Within r2SCAN, Co₂GeTb₂ (Cmmm, orthorhombic) is found to have a formation energy of -0.40 eV per atom.
Within vdW-DF-cx, CsMgP (P4/nmm, tetragonal) is found to have a formation energy of -0.71 eV per atom.
Within r²SCAN+rVV10, Ni₄P₂Ta (P4₂/mnm, tetragonal) is found to have a formation energy of -0.62 eV per atom.
CaPt₄Si₂ (P4₂/mnm, tetragonal) was studied in r2SCAN, where its formation energy equals -0.92 eV per atom.
lacunar spinel GaNb₄Se₈ was studied in r2SCAN, where its formation energy equals -0.97 eV per atom.
Al₄C₅Zr₂ (R3̄m, rhombohedral) was studied in r2SCAN, where its formation energy equals -0.51 eV per atom.
Within r2SCAN, N₅Zr₄ (C2/m, monoclinic) is found to have a formation energy of -1.85 eV per atom.
Within vdW-DF-cx, tetradymite (Bi₂STe₂) (R3̄m, rhombohedral) is found to have a formation energy of -0.30 eV per atom.